DFT results

[r²SCAN] Ta4CN (C2/m, No. 12), dilute Mo impurity: solution energy of Mo on the Ta site = 0.60 eV, E_sol(Mo_Ta) at the solubility limit = 0.66 eV, volume change per Mo atom substituting for Ta = -1.7 Å^3